Relaxed structures from a DFT study of As on Ga's site near the interface of Al2O3 on As-terminated GaAs(001)

They can include metastable forms and reference structures, such as a clean host or a free molecule. Learned potentials proposed many of the starting structures, and made any amorphous part.

A periodic cell (Al112As113Ga95H8O156), relaxed in HSE06:
484
Lattice="11.3358 11.3358 0 -11.3358 11.3358 0 -0.0883 -0.3394 31.3893" pbc="T T T"
As -1.704 3.471 0.03
As -1.691 14.804 0.018
As 1.113 6.51 0.248
As 1.138 17.849 0.237
As -3.796 7.324 0.303
As -7.725 14.86 0.251
As 3.63 14.864 0.254
As -3.792 18.664 0.3
As -10.467 11.745 0.377
As 0.869 11.741 0.375
H 0.043 5.456 0.495
As -1.01 10.026 0.543
H 0.059 16.804 0.486
As -1.007 21.364 0.548
As -6.48 10.138 0.732
As 4.864 10.154 0.734
As -4.774 11.903 0.898
As 6.568 11.926 0.909
Ga -2.756 5.288 1.386
Ga -2.744 16.623 1.368
Ga -0.171 2.533 1.624
Ga -0.164 13.868 1.618
Ga 2.706 5.279 1.682
Ga -5.955 13.999 1.704
Ga 5.384 14.024 1.736
Ga 2.716 16.613 1.685
Ga 0.038 8.068 1.785
Ga 0.065 19.405 1.772
Ga -5.439 8.171 1.875
Ga 5.899 8.177 1.871
Ga -8.578 11.023 1.875
Ga 2.76 11.022 1.874
Ga -2.758 10.939 2.069
Ga 8.576 10.941 2.073
As -4.254 15.279 2.941
As 4.241 6.735 3.039
As 7.074 15.316 2.993
As 4.236 18.078 3.049
As -1.493 6.685 3.109
As 1.332 15.193 3.147
As -1.463 18.018 3.078
As 1.324 3.86 3.15
As 1.442 9.482 3.231
As 1.443 20.824 3.239
As -7.206 12.51 3.264
As -1.395 12.499 3.284
As 4.129 12.514 3.268
As 9.934 12.502 3.291
As -4.191 9.539 3.445
As 7.147 9.533 3.45
Ga -5.677 16.61 4.441
Ga 5.652 16.667 4.502
Ga -0.069 5.299 4.559
Ga 2.86 8.061 4.606
Ga 0.008 10.971 4.625
Ga 5.613 11.054 4.647
Ga -2.927 13.912 4.564
Ga 8.406 13.916 4.576
Ga -0.058 16.636 4.554
Ga 2.869 19.416 4.62
Ga -0.003 22.307 4.63
Ga -2.782 8.047 4.715
Ga -5.731 11.046 4.652
Ga -8.624 13.876 4.681
Ga 2.717 13.882 4.686
Ga -2.752 19.365 4.681
As -4.225 17.902 5.923
As -1.485 3.933 6.032
As -4.305 6.69 6.047
As 1.386 6.691 6.003
As -7.12 9.571 6.037
As 4.144 9.628 5.998
As -4.286 12.463 6.024
As 7.047 12.465 6.034
As -7.107 15.289 5.99
As -1.466 15.252 6.021
As 4.224 15.294 6.003
As 1.393 18.028 6.002
As -1.399 9.556 6.056
As -9.968 12.394 6.08
As 1.37 12.398 6.08
As -1.409 20.883 6.058
As 5.668 8.161 7.449
Ga -2.859 11.003 7.432
Ga 8.488 11.017 7.438
Ga -5.716 13.865 7.437
Ga 5.619 13.874 7.446
Ga -0.069 2.492 7.458
Ga -2.883 5.312 7.488
Ga 2.798 5.314 7.451
Ga 0.012 8.135 7.452
Ga -5.692 8.164 7.452
Ga -8.532 10.982 7.483
Ga 2.786 11.005 7.51
Ga -0.066 13.821 7.451
Ga -2.862 16.62 7.472
Ga 2.806 16.665 7.468
Ga 0.015 19.469 7.45
As 1.374 3.897 8.868
As -1.442 6.749 8.864
As 4.146 6.729 8.941
As -4.273 9.585 8.864
As 1.382 9.553 8.896
As -7.104 12.43 8.865
As -1.467 12.412 8.888
As 4.229 12.444 8.878
As 9.879 12.417 8.893
As -4.302 15.243 8.891
As 1.368 15.238 8.869
As 7.036 15.243 8.902
As -1.453 18.088 8.855
As 4.217 18.1 8.882
As 1.392 20.886 8.888
As 7.109 9.689 8.969
Ga -0.046 5.321 10.29
Ga -2.857 8.16 10.291
Ga -5.675 11.027 10.29
Ga -0.054 10.965 10.297
Ga 5.651 11.083 10.345
Ga -8.533 13.828 10.297
Ga -2.888 13.826 10.315
Ga 2.794 13.84 10.306
Ga 8.453 13.829 10.322
Ga -5.689 16.685 10.311
Ga -0.056 16.66 10.286
Ga 5.638 16.694 10.303
Ga -2.843 19.501 10.309
Ga 2.803 19.496 10.328
Ga -0.042 22.296 10.293
Ga 2.776 8.179 10.362
As -1.502 3.956 11.722
As -4.255 6.744 11.734
As 1.363 6.712 11.739
As -7.105 9.618 11.695
As -1.481 9.568 11.741
As 4.229 9.628 11.709
As -9.95 12.377 11.682
As 1.38 12.379 11.684
As -7.113 15.277 11.708
As -1.507 15.289 11.717
As 4.221 15.287 11.71
As 1.374 18.049 11.719
As -4.255 18.084 11.735
As -4.261 12.406 11.76
As 7.081 12.44 11.797
As -1.464 20.908 11.751
Ga -0.092 2.455 13.023
Ga -0.097 13.793 13.024
Ga -0.098 8.092 13.131
Ga -5.656 8.227 13.083
Ga 5.68 8.23 13.086
Ga -8.508 11.017 13.149
Ga -5.657 13.904 13.119
Ga 5.678 13.933 13.14
Ga -0.077 19.429 13.126
Ga 2.797 5.315 13.17
Ga -2.855 10.985 13.227
Ga 2.82 11.024 13.158
Ga 8.487 10.987 13.234
Ga 2.793 16.656 13.169
Ga -2.898 5.337 13.258
Ga -2.898 16.67 13.254
As 1.355 3.774 14.446
As 1.353 15.112 14.444
As 4.288 6.817 14.499
As 1.364 9.508 14.469
As -7.09 12.532 14.503
As 4.243 12.541 14.506
As 4.287 18.153 14.5
As 1.375 20.843 14.47
As -4.31 9.549 14.632
As 7.028 9.551 14.633
As -1.394 12.432 14.558
As 9.948 12.434 14.563
As -1.447 6.737 14.687
As -4.306 15.227 14.698
As 7.032 15.242 14.716
As -1.441 18.071 14.676
Ga -0.119 5.041 15.914
Ga 2.821 8.183 15.906
Ga 0.096 10.976 15.928
Ga -5.686 11.14 15.924
Ga 5.648 11.143 15.922
Ga -0.121 16.377 15.912
Ga 2.825 19.519 15.911
Ga 0.103 22.311 15.928
Ga -8.55 13.838 16.01
Ga 2.782 13.843 16.013
Ga -5.852 16.657 16.031
Ga 5.481 16.666 16.042
Ga -2.81 8.236 16.144
Ga -2.807 13.769 16.108
Ga 8.531 13.771 16.112
Ga -2.804 19.568 16.139
As 1.923 6.073 16.997
As 1.918 17.412 16.999
As -7.656 10.208 17.161
As -1.802 10.188 17.159
As 3.675 10.21 17.155
As 9.539 10.183 17.155
As 3.677 4.373 17.441
As -9.473 11.935 17.416
As 1.857 11.937 17.415
As 3.672 15.713 17.446
As -1.204 3.593 17.523
As -4.283 6.686 17.524
As -1.205 14.926 17.519
As -4.28 18.015 17.516
As -4.307 12.361 17.571
As 7.031 12.359 17.57
H -5.402 13.442 17.76
H 5.937 13.441 17.764
H 1.46 6.346 18.41
H 1.452 17.685 18.41
Al -2.633 5.21 18.597
Al -2.631 16.542 18.596
Al -1.307 9.842 19.419
Al -1.306 21.177 19.417
Al -7.105 10.255 19.506
Al 4.229 10.254 19.5
O -1.598 6.113 19.702
Al -4.946 7.389 19.737
Al 6.39 7.386 19.73
O -1.598 17.447 19.701
O -0.443 8.333 19.955
O -6.282 8.72 20.013
O 5.053 8.719 20.006
O -0.443 19.668 19.955
O -2.935 10.128 20.128
O 8.402 10.128 20.125
O -6.036 11.615 20.099
O 5.298 11.614 20.094
O -3.148 4.337 20.158
O 2.226 7.48 20.247
O -8.771 10.297 20.184
O 2.565 10.297 20.182
O -3.147 15.672 20.158
O 2.226 18.815 20.248
Al -4.067 11.463 20.28
Al 7.269 11.463 20.275
O -8.61 13.319 20.273
O 2.725 13.319 20.272
Al 1.181 9.068 20.401
O 0.057 10.649 20.423
Al -9.858 11.899 20.414
Al 1.477 11.9 20.413
O -5.857 14.576 20.428
O 5.478 14.575 20.426
Al 1.181 20.404 20.402
O 0.057 21.985 20.422
O -6.214 6.251 20.464
O 5.122 6.251 20.461
O 0.26 1.956 20.612
O 0.359 4.626 20.631
O -3.077 12.935 20.566
O 8.259 12.935 20.564
Al -6.895 13.123 20.581
Al 4.441 13.122 20.578
O 0.259 13.292 20.611
O 0.358 15.962 20.632
Al -7.401 7.545 20.71
Al 3.935 7.545 20.707
O 2.843 4.673 20.822
Al 1.551 5.899 20.806
O -3.594 7.744 20.801
O 7.74 7.744 20.796
Al -4.087 14.4 20.816
Al 7.249 14.4 20.814
O 2.843 16.009 20.822
Al 1.551 17.235 20.806
Al -1.448 4.758 20.927
Al -1.746 7.421 20.924
Al -1.448 16.094 20.928
Al -1.748 18.756 20.922
Al 1.532 3.258 20.95
Al 1.532 14.594 20.95
Al 4.593 4.689 21.14
Al 4.593 16.024 21.139
Al -1.351 1.659 21.288
Al -1.351 12.995 21.29
Al -3.462 9.242 21.858
Al 7.872 9.242 21.854
O -1.642 3.267 22.066
O -1.731 8.903 22.148
O -4.129 10.922 22.116
O 7.205 10.921 22.112
O -1.642 14.603 22.067
O -1.733 20.238 22.146
O -1.594 6.055 22.178
O 1.057 9.045 22.174
O -1.596 17.391 22.177
O 1.055 20.38 22.174
O -9.56 11.952 22.285
O 1.776 11.952 22.284
O 4.401 13.028 22.348
O -7.569 7.719 22.443
O 3.768 7.718 22.441
Al -0.404 10.123 22.383
O -6.936 13.031 22.35
Al -0.406 21.458 22.382
O 1.331 6.362 22.52
O -1.189 11.74 22.502
O 10.146 11.739 22.5
O 1.331 17.698 22.521
O -4.324 14.239 22.591
O 7.012 14.239 22.589
O 1.476 3.437 22.895
O 1.477 14.772 22.895
O -6.483 15.855 22.855
O 4.852 15.852 22.855
Al 2.076 7.91 23.016
O -7.196 10.24 22.957
O 4.138 10.237 22.959
Al -7.93 11.723 23.023
Al 3.406 11.722 23.02
Al 2.074 19.246 23.017
O -4.653 8.528 23.168
O 6.683 8.527 23.167
Al -6.393 8.81 23.269
Al 4.942 8.809 23.269
Al -2.767 3.06 23.413
Al -5.885 13.943 23.441
Al 5.451 13.942 23.439
Al -2.767 14.396 23.415
Al 1.344 1.791 23.571
Al 1.345 13.126 23.571
Al 1.311 5.051 23.708
Al -3.816 11.562 23.744
Al 7.52 11.562 23.74
Al 1.312 16.387 23.709
Al -1.797 5.93 23.902
Al -1.798 17.266 23.901
O -0.13 10.328 24.187
O -2.693 12.884 24.23
O 8.642 12.883 24.228
O -0.132 21.663 24.187
O -2.846 4.507 24.362
O -5.315 12.271 24.361
O 6.021 12.269 24.359
O -2.846 15.843 24.363
O -2.579 7.389 24.457
Al -1.284 11.744 24.531
Al 10.05 11.743 24.529
O -8.595 12.465 24.495
O 2.744 12.464 24.493
O -2.579 18.724 24.457
O -0.03 1.793 24.614
Al 4.606 5.05 24.588
O 2.765 5.593 24.587
O -2.675 10.417 24.558
O 8.66 10.416 24.556
O -0.028 13.129 24.616
Al 4.607 16.384 24.587
O 2.766 16.928 24.587
O -0.236 5.359 24.652
O 2.063 8.478 24.67
O -0.236 16.695 24.651
O 2.062 19.816 24.67
Al -4.591 7.666 24.814
Al 6.745 7.666 24.815
O -6.402 8.242 24.938
O 4.933 8.241 24.938
O -6.37 14.653 24.947
O 4.968 14.652 24.946
O -5.048 5.934 25.015
O -5.048 17.27 25.017
Al -2.213 8.889 25.33
Al -2.214 20.225 25.33
Al 0.783 9.517 25.393
Al 0.782 20.854 25.393
Al -3.837 4.891 25.828
Al -7.849 9.003 25.799
Al 3.487 9.003 25.8
Al -3.837 16.228 25.83
O -7.085 10.596 25.945
O 4.253 10.595 25.947
Al -5.724 11.7 25.99
Al 5.616 11.699 25.99
Al -8.476 11.876 26.179
Al 2.863 11.875 26.177
O -3.755 8.517 26.257
O 7.582 8.517 26.258
O -0.602 8.749 26.284
O -0.603 20.085 26.284
Al -0.013 1.976 26.393
Al 2.74 6.027 26.373
O -9.418 10.341 26.387
O 1.921 10.339 26.386
Al -0.009 13.31 26.396
Al 2.742 17.361 26.374
O 4.156 5.034 26.477
Al -0.509 5.112 26.487
O -1.026 11.846 26.503
O 10.308 11.847 26.504
Al -0.509 16.448 26.486
O 4.157 16.367 26.475
O -2.343 5.608 26.599
O -2.342 16.943 26.6
Al -6.596 14.719 26.721
Al 4.743 14.716 26.719
O 1.712 1.861 26.817
O -6.874 12.849 26.828
O 4.466 12.848 26.828
O 1.718 13.197 26.814
O -4.352 11.391 26.924
O 6.987 11.389 26.924
O 1.145 16.942 26.95
O -0.711 3.458 26.968
O 1.145 5.607 26.952
O 3.173 7.679 26.957
O -0.708 14.793 26.969
O -4.776 15.171 26.957
O 6.562 15.169 26.955
O 3.174 19.014 26.954
Al -3.613 8.397 27.981
Al 7.724 8.396 27.982
Al -0.214 8.682 28.1
Al -0.213 20.018 28.099
Al -0.999 11.645 28.271
Al 10.336 11.645 28.272
Al -2.5 5.644 28.375
O -7.561 14.486 28.41
O 3.774 14.483 28.41
Al -2.499 16.979 28.377
O -3.904 6.734 28.485
O -3.904 18.069 28.484
Al 1.73 2.352 28.559
O -0.78 5.507 28.639
O -1.922 8.601 28.612
Al -4.392 11.465 28.636
Al 6.947 11.46 28.636
Al 1.741 13.689 28.555
O -0.777 16.841 28.64
O -1.92 19.934 28.613
O -0.122 1.763 28.721
O 1.045 7.616 28.67
Al 2.964 7.707 28.748
O 0.201 10.336 28.66
Al -6.882 12.73 28.732
Al 4.457 12.727 28.732
O -0.114 13.098 28.714
Al -4.523 14.906 28.728
Al 6.816 14.904 28.726
O 1.047 18.952 28.667
Al 2.965 19.043 28.745
O 0.2 21.672 28.661
O -2.854 4.019 28.876
Al 1.055 5.735 28.884
O -2.858 15.357 28.878
Al 1.059 17.07 28.881
O -6.19 11.093 28.993
O 5.149 11.091 28.993
O -5.096 13.262 28.98
O 6.243 13.261 28.979
Al -0.767 14.866 29.047
O 2.921 17.232 29.047
Al -0.778 3.532 29.05
O 1.075 3.891 29.128
O 2.916 5.897 29.058
O -2.528 11.345 29.102
O 8.808 11.343 29.105
O -8.665 12.224 29.061
O 2.675 12.223 29.061
O 1.083 15.226 29.125
O -4.22 9.531 29.207
O 7.119 9.53 29.209
O -6.492 7.79 29.28
O 4.843 7.791 29.284
O -8.392 9.426 29.367
O 2.944 9.426 29.37
O -5.67 16.197 29.394
O 5.669 16.196 29.389
Al -9.579 10.746 29.549
Al 1.757 10.747 29.549
Al 3.908 4.488 29.616
Al 3.911 15.825 29.613
Al -5.226 6.572 29.73
Al 6.11 6.572 29.73
Al -6.58 9.543 29.73
Al 4.755 9.544 29.733
Al -2.536 9.727 29.946
Al 8.803 9.723 29.949
H -4.473 11.723 30.833
H 6.861 11.755 30.844
